Computed values

Calculations on orthorhombic CoGe2Y (Cmcm, no. 63) with RPBE (remark: not checked against measurements) yield a specific Sharvin conductance, (001) plane of 0.692 ×10¹⁵ S/m², a specific Sharvin conductance, (100) plane of 0.590 ×10¹⁵ S/m², a specific Sharvin conductance, (010) plane of 0.309 ×10¹⁵ S/m², a specific Sharvin conductance, (110) plane of 0.579 ×10¹⁵ S/m², a specific Sharvin conductance, (101) plane of 0.656 ×10¹⁵ S/m² and a specific Sharvin conductance, (011) plane of 0.677 ×10¹⁵ S/m².

Calculations on orthorhombic LiRh3 (Imm2, no. 44) with LAK (remark: not checked against measurements) yield a specific Sharvin conductance, (001) plane of 1.06 ×10¹⁵ S/m², a specific Sharvin conductance, (100) plane of 1.40 ×10¹⁵ S/m², a specific Sharvin conductance, (010) plane of 0.766 ×10¹⁵ S/m², a specific Sharvin conductance, (110) plane of 1.38 ×10¹⁵ S/m², a specific Sharvin conductance, (101) plane of 1.33 ×10¹⁵ S/m² and a specific Sharvin conductance, (011) plane of 1.04 ×10¹⁵ S/m².

With RPBE, we obtain for LiIr3 (Imm2) (remark: not checked against measurements) a specific Sharvin conductance, (111) plane of 1.08 ×10¹⁵ S/m² and an orientation-averaged ballistic conductance per unit area of 0.950 ×10¹⁵ S/m².

With HSE06, we obtain for orthorhombic CoSi2Y (Cmcm, no. 63) (remark: not checked against measurements) a specific Sharvin conductance, (001) plane of 0.745 ×10¹⁵ S/m², a specific Sharvin conductance, (100) plane of 0.625 ×10¹⁵ S/m², a specific Sharvin conductance, (010) plane of 0.307 ×10¹⁵ S/m², a specific Sharvin conductance, (110) plane of 0.614 ×10¹⁵ S/m², a specific Sharvin conductance, (101) plane of 0.690 ×10¹⁵ S/m² and a specific Sharvin conductance, (011) plane of 0.730 ×10¹⁵ S/m².